Calculated properties

Formula, Space group, Method, Density of states N(E) averaged over approximately EF ± 0.2 eV [states/eV per atom]
NbPtSe₄, P2/m, DFT-PBE, 0.614